the reaction MoO2(NH)Br2* → MoO2(NH)Br* + Br* on Mo/N-terminated β-Mo2N(001) by harmonic transition-state theory on RPBE//rev-vdW-DF2 -> log10 of the forward rate constant in s⁻¹ (200 °C) 12.6, log10 of the forward rate constant in s⁻¹ (300 °C) 12.6, log10 of the forward rate constant in s⁻¹ (400 °C) 12.6
amorphous HfO2 with 6.7 OH per nm², reaction SiMe3(NEt2) → SiMe3* + NEt2* (SiMe3(NEt2) = (diethylamino)trimethylsilane), 1.19 nm² cell, gas at 10 Pa by transition-state theory on r²SCAN+rVV10 (remark: this method missed its lab check on sticking probabilities; a product has no bond to the surface, and might desorb; one patch of a glass that a learned potential made; the product can fall back, so it assumes a further step that takes 1 s; with estimated vibrations) -> log10 of the net rate per site in s⁻¹, ignoring competing reactions (150 °C) -11.5, log10 of the net rate per site in s⁻¹, ignoring competing reactions (250 °C) -12.2, log10 of the net rate per site in s⁻¹, ignoring competing reactions (350 °C) -13.0, log10 of the net rate per site in s⁻¹, ignoring competing reactions (450 °C) -13.6
clean (0001) facet of α-phase Al2O3, ordered monolayer of the sulfonic acid C18H38O3S (R-SO3H → RSO3* + H*, R = octadecyl, H* on a surface anion), 2.56 molecules/nm², 1 per cell by BEEF-vdW on rev-vdW-DF2 geometries (remark: not checked against measurements) -> reaction energy per molecule (from the uncoated surface and the gas, negative if favourable) -3.89 eV
AlH3(NEtMe2) adsorbed on α-cristobalite SiO2(101) with 4.9 single silanols per nm², not dissociated, surface concentration 0.61E14 cm-2 by r²SCAN+rVV10 -> shortest bond from adsorbate Al to surface O 2.25 Å, largest change in Al-N bond length on adsorption 0.071 Å, largest change in Al-H bond length on adsorption 0.044 Å